revPBE+D3(BJ) predicts that SnSi3O8 (C2) has a hole eff. mass (directional harmonic avg.) of 3.552 m_e.
optB88-vdW predicts that O5Ta2 (No. 12) (-1.5% isotropic strain within the (001) plane) (remark: doubtful) has a hole eff. mass (directional harmonic avg.) of 1.296 m_e.
LDA predicts that LaO9Y5 (No. 8) ((001) biaxial strain, ε∥ = +1.6%, ε⊥ = 0) (remark: doubtful) has a hole eff. mass (directional harmonic avg.) of 1.824 m_e.
revPBE+D3(BJ) predicts that a 2D form of BiSb5Se3Te6 (+1.5% uniaxial strain along the shortest lattice vector, other dimensions fixed) has a hole eff. mass (directional harmonic avg.) of 0.414 m_e.
GLLB-SC predicts that Cu2InO4Sc (No. 12) (ε = +1.5% along [001], all other strain components zero) (remark: doubtful) has a hole eff. mass (directional harmonic avg.) of 3.487 m_e.
PBE+D3(BJ) gives Al2MgO6Si (No. 164) (-3% isotropic strain within the (0001) plane) a hole eff. mass (directional harmonic avg.) of 1.205 m_e, a strain-induced change in total energy of 26.22 meV/atom and an average in-plane normal stress (+ tensile, − compressive) of -14.43 GPa.
r²SCAN+rVV10 predicts that BGaN2 (No. 189) (at 2 GPa) has a hole eff. mass (directional harmonic avg.) of 1.153 m_e.
PBE predicts that InN3Sc2 (No. 164) has a hole eff. mass (directional harmonic avg.) of 0.413 m_e.